DFT results

Calculations on the reaction SiH3(g) + Cl* → SiH3Cl(g) (abstraction by a radical) at a surface Si atom on Cl-passivated Si(001)-(2×1) (2.36 nm² cell) with r2SCAN+rVV10 yield a TS distance between the Si and Cl atoms that become bonded of 2.67 Å, a d(Si–Cl) at the TS (bond cleaved) of 2.18 Å and a lower bound on the TS imaginary frequency of 186 cm⁻¹.
With r2SCAN+rVV10, we obtain for the etch step (*O)2SiF2 + HCl(g) + H2O(g) → (*O)SiClF2 + *OH + H2O(g) (HCl breaking the Si-O back bond, with H2O as the proton's relay; once the site has reacted with 1 HF) on a-SiO2 surface, OH coverage 4.1 nm⁻² (at a site where one Si atom starts bonded to F at 1.57, F at 1.58, O at 1.59, O at 1.61 Å, 1.45 nm² cell) (remark: one patch of a glass that a learned potential made; one site of one small amorphous model; the surface is metastable, as it has a lower form) a silicon-chlorine distance in the transition-state geometry, for the bond that forms of 2.18 Å, a O-H distance at the transition state (a bond that the reaction forms, shorter of two) of 0.96 Å, a O-H distance at the transition state (a bond that the reaction forms, longer of two) of 1.11 Å, a r(Cl-H) at the TS, bond broken of 2.98 Å, a r(O-H) at the TS, bond broken of 1.34 Å and a r(Si-O) at the TS, bond broken of 1.82 Å.